Simulation summary

Calculations on a W atom (in C6O6W; bonded to 6 C) of reacted W(CO)6 (turned into C6H2NO6W (with NH2 from the slab, on Hf)) on aminated monoclinic HfO2(001), with 3.8 bridging NH2 and 3.8 bridging OH per nm² (coverage 0.95 per nm²) with r²SCAN on r²SCAN+rVV10 geometries (remark: the surface is metastable, as it has a lower form; other products may be lower) yield a Bader effective charge of tungsten in the ground state of 1.57 e, a q_Bader(W) with the core hole (hole charge included) of 1.29 e and an adsorbate's uptake of Bader electrons in response to core ionisation (overstates the charge transfer) of 0.16. With r²SCAN on r²SCAN+rVV10 geometries, we obtain for a surface W atom (bonded to 10 W, and to Zn of the adsorbate; level with the adsorbate-free surface's top heavy atom; one of 3 alike) beside intact adsorbed ZnEt2 on bare W(110) (coverage 0.88 per nm²) (remark: at best metastable, as a reacted form is lower) a Bader effective charge of tungsten in the ground state of 0.00 e and a q_Bader(W) with the core hole (hole charge included) of -0.61 e.